RPA@PBEsol//r2SCAN+rVV10 run on adsorbed H2O on clean GaAs(110), 0.74 intact molecules per nm² (remark: this method missed its lab check) finished: binding energy to the surface (negative if bound) = -0.77 eV
r2SCAN+rVV10 with HSE06 band edges + a hydrogenic model with r2SCAN's band mass run on 1T-HfS2 in P-3m1, interstitial Cu (remark: a lower state may be missing; less sure for a partly filled d or f shell) finished: (+/0) thermodynamic transition level above the valence band edge = 1.83 eV, donor ionization energy (+/0) = 0.02 eV
ωB97X-D3(BJ) run on transition structure for the gas-phase addition of MoOF4 to the NHSiH2NHSiH2 ring to form MoO(NHSiH2NHSiH2F)F3, singlet path; second reactant: a molecular model of a silazane ring of two Si; surface modeled: silicon nitride finished: forming Si–F bond length = 2.32 Å, forming-bond Si-F Mayer BO = 0.20
PBEsol on r2SCAN geometries run on sodium interstitial in amorphous ZrSiO4, q = +1, midgap Fermi level, mean over the most stable site in each supercell (remark: not checked against measurements; a learned potential made the glass) finished: E_sol (ref. bulk Na) = -2.61 eV, solution energy relative to a free Na atom = -3.76 eV